First-principles data

[LC-ωPBE] Ba₂ScFeO₆ (Fm-3m) (remark: not the ground state): average volume per atom = 12.5 A^3/atom
[PBEsol] Cs2KRbSeS (I212121): incompressibility = 16 GPa
[PET-OMAD-S+D3(BJ) (machine-learned potential)] indium monoantimonide, -1% uniaxial strain along [110]: E_strained − E_unstrained = 0.626 meV/atom, uniaxial stress (tension positive) = -0.605 GPa
[HISS] MnZn₃O₄ (P-43m): magnetic moment = 0.62 μ_B/atom
[HSE06] NaRuF₆ (R-3) (remark: doubtful: it relaxed to a cell whose proportions differ from the given one's by over 8%): formation enthalpy = -2.23 eV atom⁻¹
[r²SCAN] NdGeBi (Cmcm): magnetic moment = 1.09 μ_B/atom
[HSE06] Tl3TeBr (C2/m), -3% biaxial strain in the (100) plane: average volume per atom = 37.5 A^3/atom
[r²SCAN] ordered Mg₀.₅Cd₀.₅S (I4₁/amd): average volume per atom = 19.1 A^3/atom
[PET-OMAD-S (machine-learned potential)] Si4C3Ge (P-43m), +1% biaxial strain in the (001) plane: average volume per atom = 12.8 A^3/atom
[SOGGA] Rh2Cd3AuZn6 (I4mm): N(E) within ~0.4 eV of EF = 0.304 states/eV per atom
[HSE06] Lu₄Cu₄O₄SSe₃ (P4mm): calculated minimum direct band gap = 2.450 eV
[PBEsol] ordered Ge₀.₅Si₀.₅O₂ (I4₁md), -2% uniaxial strain along [110] (remark: without LO-TO splitting): highest phonon wavenumber at q = 0 (without LO–TO splitting) = 887 cm⁻¹
[r²SCAN] ZnSn₅ (Cmmm) (remark: doubtful: it relaxed to a cell whose proportions differ from the given one's by over 8%): formation enthalpy = 0.24 eV atom⁻¹
[r²SCAN] Y₃Sc₂GaN₆ (C2/m) (remark: doubtful): electron band mass = 0.31 m0
[PBEsol] ZrSiC₂ (P3m1), +2.4% biaxial strain in the (0001) plane: average volume per atom = 13.4 A^3/atom
[GLLB-SC] Ca₃NF₃ (P2₁/m) (remark: doubtful): harmonic average of the effective mass of holes over crystal directions = 3.036 m0
[PET-OMat-S+D3(BJ) (machine-learned potential)] LiAlSe2 (I-42d): formation enthalpy = -1.08 eV atom⁻¹
[HSE06] V₂NbRu (P4/mmm): N(E) within ~0.4 eV of EF = 0.435 states/eV per atom, maximum phonon frequency at Γ (simulation cell) = 321.4 cm⁻¹
[PET-MAD-S 1.6 (machine-learned potential)] MoW₂Ru₉ (P-3m1): formation enthalpy = 0.03 eV atom⁻¹
[PET-OMat-S (machine-learned potential)] Ce₃CoSn (Pm-3m): incompressibility = 57 GPa
[PET-OMat-S (machine-learned potential)] SnGe4 (R3m), -0.8% uniaxial strain along [0001]: lowest optical phonon frequency at Γ (imaginary shown as negative) = 33.94 cm⁻¹
[r²SCAN] ordered Al₀.₅Ga₀.₅As₀.₂₅Sb₀.₇₅ (Pmm2): average volume per atom = 27.5 A^3/atom
[GAM] ordered Cd₀.₅Hg₀.₅S₀.₅Te₀.₅ (Pmm2), +0.8% biaxial strain in the (001) plane: E_strained − E_unstrained = 0.324 meV/atom, mean in-plane stress σ∥ (positive = tensile) = 0.302 GPa
[r2SCAN+rVV10] 2H-MoTe2 (P63/mmc), -1.5% uniaxial strain along [0001]: average lateral strain = 0.120 %